Computed values

formula; space group; case; method; remark; surface energy per unit area [J m⁻²]
GaAl4Sb5; I-4m2; (100) surface, 4.4 Å film; DFT (r2SCAN); -; 0.53
HfNb2Ge (001) surface; Cmcm; film thickness 6.1 Å; PET-OMat-S (machine-learned potential); -; 2.13
Mg2Zn3SSe4 (010) surface; Cm; film thickness 8.1 Å; HSEsol; doubtful: it includes the strain energy of another functional's geometry; 0.48
AcSCl (110) surface; F-43m; film thickness 12.3 Å; r²SCAN+rVV10; -; 0.63
MoAl (100) surface; P4/nmm; film thickness 9.6 Å; HSEsol; doubtful: it includes the strain energy of another functional's geometry; 2.95
Mg4RhAu2Ag; R-3m; (11-20) surface, 4.5 Å film; hybrid DFT (HSE06); doubtful: it includes the strain energy of another functional's geometry; 0.96
Y2Sc2AlN5 (100) surface; C2/m; film thickness 9.4 Å; DFT (r2SCAN); -; 2.99
PtGaSi (101) surface; P4/nmm; film thickness 10.1 Å; r²SCAN+rVV10; -; 1.23
Pd2Au3Sn2 (100) surface; C2/m; film thickness 9.2 Å; hybrid DFT (HSE06); doubtful: it includes the strain energy of another functional's geometry; 0.88
YSc4Hf (110) surface; Amm2; film thickness 8.3 Å; DFT-PBEsol; -; 1.48
Hg2Zn2STe3; Cm; (010) surface, 8.7 Å film; hybrid DFT (HSE06); -; 0.14
Hf2MoPtSi2; Pmn21; (010) surface, 13.4 Å film; hybrid DFT (HSE06); doubtful: it includes the strain energy of another functional's geometry; 2.74
BaSr2CrF8; P-1; (110) surface, 7.1 Å film; MACE-MPA-0 (machine-learned potential); -; 0.29
Y8FeGa2 (100) surface; C2/m; film thickness 8.5 Å; DFT (r2SCAN); -; 1.16
Sc4CN (010) surface; C2/m; film thickness 4.9 Å; hybrid DFT (HSE06); doubtful: it includes the strain energy of another functional's geometry; 2.01
HfTi4N5 (110) surface; I4/mmm; film thickness 8.6 Å; MACE-MPA-0 (machine-learned potential); -; 1.26
Ga4AlP4As (100) surface; I-4m2; film thickness 3.9 Å; DFT (r2SCAN); -; 0.69
La3Cu2Sn2; Immm; (100) surface, 10.9 Å film; MACE-MPA-0 (machine-learned potential); -; 0.90
TiCo4Ge6 (001) surface; I-42m; film thickness 12.7 Å; DFT-PBEsol; -; 1.54
InGa3N4; I-42m; (100) surface, 11.6 Å film; DFT-PBEsol; -; 2.16
MgSc2Se (11-20) surface; R-3m; film thickness 3.6 Å; hybrid DFT (HSE06); doubtful: it includes the strain energy of another functional's geometry; 1.02
L21 HfNi2Al (110) surface; -; film thickness 10.6 Å; TM; doubtful: it includes the strain energy of another functional's geometry; 2.22
V2CrB6 (10-10) surface; P6/mmm; film thickness 13.3 Å; SevenNet-0 (machine-learned potential); -; 2.52
ScIn3S6 (010) surface; P21/m; film thickness 3.8 Å; PET-OMat-S (machine-learned potential); -; 0.12
SrRhAs; P213; (001) surface, 13.0 Å film; DFT-PBEsol; -; 1.08
MgHg3S3Se; R3m; (11-20) surface, 8.3 Å film; DFT (r2SCAN); -; 0.28
CuIrS2 (11-20) surface; R-3m; film thickness 3.6 Å; r²SCAN+SOC; -; 0.90
YWO4 (010) surface; Cmmm; film thickness 3.4 Å; hybrid DFT (HSE06); doubtful: it includes the strain energy of another functional's geometry; 1.04
L12 NbRh3 (111) surface; -; film thickness 6.7 Å; DFT-PBEsol; -; 2.72
Rb2Cd2OSe2 (010) surface; C2/m; film thickness 10.6 Å; r²SCAN+D4; doubtful: it includes the strain energy of another functional's geometry; 0.51
Ba3Al2Ge4 (010) surface; C2/m; film thickness 6.5 Å; DFT-PBEsol; -; 0.79
NbCoB2 (010) surface; Pnma; film thickness 4.7 Å; HISS; doubtful: it includes the strain energy of another functional's geometry; 3.69